DFT results

MVS predicts that CO₂ [No. 136] (at 8 GPa) (remark: doubtful) has a hole effective mass m_h* harmonically averaged over directions of 1.957 m_e.
HSE predicts that CdMnSi [No. 129] (on the lattice of MgMnSi) (remark: doubtful) has an elastic stiffness c44 of 33.45 GPa, a Voigt-Reuss-Hill Poisson ratio ν_VRH of -0.011, a longitudinal acoustic velocity (polycrystalline average) of 3.520 km s⁻¹, an aggregate shear-wave velocity V_S of 2.502 km s⁻¹ and a θ_D^el of 308.1 K.
PET-OMAD-S (machine-learned potential) gives CdZnS2 [P4/mmm] (on the lattice of CdZnSe2) an elastic stiffness c44 of 34.82 GPa, a Voigt-Reuss-Hill Poisson ratio ν_VRH of 0.272, a longitudinal acoustic velocity (polycrystalline average) of 3.977 km s⁻¹, an aggregate shear-wave velocity V_S of 2.224 km s⁻¹ and a θ_D^el of 269.3 K.
DFT-LDA predicts that InPO [C2/m] has a calculated E_gap of 0.30 eV.
r²SCAN0 gives beta-GaS (+1.5% uniaxial strain along [11-20]) a calculated minimum direct energy gap of 3.599 eV. Experimentally, unstrained GaS (hexagonal, P63/mmc) has a smallest direct gap of 3.05 eV.
DFT-LDA gives Sc5Ag4Al [P4/mmm] a ΔH_f of -0.36 eV/atom.
r²SCAN+rVV10 predicts that CIN [No. 129] (on the lattice of CBrN) has a hole effective mass m_h* harmonically averaged over directions of 1.020 m_e.
SCAN+rVV10 gives Pd₂Ni₂Al [No. 139] a magnetic moment of 0.27 μB per atom.
SCAN predicts that InGaAlP₃ [No. 156] has a hole effective mass m_h* harmonically averaged over directions of 0.276 m_e.
GGA-PBEsol gives Ga₄SbN₃ [No. 186] a bulk modulus of 112 GPa.
HSE predicts that CuCl₂ [No. 14] has a magnetic moment of 0.33 μB per atom.
HSE gives CdTa2O6 [C2/m] (remark: doubtful) an average electron effective mass of 0.90 m_e.